Sc4C2SbTe in P-6m2, no. 187
functional: DFT-PBEsol
atomic volume: 17.5 Å3/atom

Y3ScC2Se2(11-20) slab in P3m1, no. 156, 9.1 Å film
functional: DFT-PBEsol
electron affinity: 3.53 eV

scheelite-type potassium pertechnetate(001) slab, 6.3 Å film
functional: hybrid DFT (HSE06)
calculated E_gap: 4.89 eV

BaMgPdAl in R3m, (11-20) surface, 4.5 Å film
functional: hybrid DFT (HSE06)
remark: doubtful: it includes the strain energy of another functional's geometry
surface energy: 0.73 J/m^2

ScFe2Al4 in I4/mmm
functional: hybrid DFT (HSE06)
N(E) within ~0.4 eV of EF: 0.361 states/eV per atom
spin polarisation in the vicinity of the Fermi level: -20.12 %
highest spin moment of any atom: 2.763 Bohr magnetons

MgHfN2 in I41/amd, no. 141
functional: r²SCAN0
calculated largest gap near EF: 2.815 eV
calculated highest occupied to lowest unoccupied eigenvalue gap: 2.815 eV

SrRuPb2O6 in P21/c, (001) surface, 8.3 Å film
functional: DFT-PBEsol
nearest-neighbor distance averaged over all atoms: 2.034 Å
film thickness measured between the outermost atomic centers: 7.766 Å
shortest interatomic distance d_min: 1.788 Å

Co2AlGe in Fm-3m, no. 225, gallium on the aluminum site, 1 in 8
functional: PBEsol+DMFT
largest lasting magnetic moment of any d shell in the paramagnetic regime: 0.343 Bohr magnetons
maximum short-time (τ = 0) d-shell moment: 1.351 Bohr magnetons

FePd2Au in P4/mmm, no. 123
functional: PET-OMat-S (machine-learned potential)
bulk modulus K: 141 GPa

triclinic copper tungstate(110) slab in P-1, no. 2, 10.3 Å film
functional: DFT (r2SCAN)
remark: not the ground state; doubtful: two programs disagree under PBEsol
total magnetic moment per atom: 0.17 Bohr magnetons per atom

layered perovskite potassium tetrafluorozincate(100) slab, 10.2 Å film
functional: HISS
remark: doubtful: it includes the strain energy of another functional's geometry
surface energy: 0.38 J/m^2

Mn4Rh4Co3IrSi4 in P-43m
functional: r²SCAN+rVV10
N(E) within ~0.4 eV of EF: 0.229 states/eV per atom
spin polarisation in the vicinity of the Fermi level: 92.00 %
highest spin moment of any atom: 3.628 Bohr magnetons

Nb2VIr5 in Amm2, no. 38
functional: DFT (r2SCAN)
N(E) within ~0.4 eV of EF: 0.588 states/eV per atom
spin polarisation in the vicinity of the Fermi level: 16.41 %
GH: 158.4 GPa
polycrystalline Young's modulus (Hill): 403.6 GPa
highest spin moment of any atom: 1.658 Bohr magnetons
mixing energy relative to V3Ir5 and Nb3Ir5 in the Amm2 structure: -48.63 meV/atom

Zr4InTe8 in R-3m, neutral Zr vacancy (site 1 of 2), 26-atom cell
functional: DFT (r2SCAN)
N(E) within ~0.4 eV of EF: 0.319 states/eV per atom

In2Al4AsSb5 in P1, no. 1, tin on the indium site (next to 1 As and 3 Sb), 1 in 4
functional: DFT (r2SCAN)
substitution energy: 1.10 eV

Cs5CuSb2 in R-3m, (11-20) surface, 15.9 Å film
functional: DFT (LDA)
calculated E_gap: 0.21 eV

HfNi3Zn2 in P-3m1
functional: DFT (r2SCAN)
calculated E_gap: 0.00 eV

YPt5As in P4/mmm, neutral Pt vacancy (10-fold site), 28-atom cell, from the pure elements
functional: hybrid DFT (HSE06)
remark: doubtful: it includes the strain energy of another functional's geometry
formation energy: 1.53 eV

Ca2Pt3ZnSi4 in P-4m2, neutral Zn-on-Si antisite (site 3 of 3), 40-atom cell, from the pure elements
functional: PET-OMAD-S (machine-learned potential)
formation energy: 0.77 eV

Na2LaSbTe2S2 in P2/m, no. 10
functional: DFT (LDA)
atomic volume: 27.7 Å3/atom

La2BiSbO8 in C2
functional: DFT-PBEsol
atomic volume: 14.2 Å3/atom

Hf3S4Te2 in P3m1, no. 156, neutral hafnium vacancy defect (site 3 of 3), 36-atom cell, from the pure elements
functional: rev-vdW-DF2
remark: doubtful: it includes the strain energy of another functional's geometry
formation energy: 4.52 eV

Hf6Fe2CoN6 in Fmmm
functional: hybrid DFT (HSE06)
highest spin moment of any atom: 2.065 Bohr magnetons

CaHf3N4 in P63/mmc, no. 194
functional: DFT (r2SCAN)
a-axis lattice constant: 3.228 Å
c lattice constant: 21.70 Å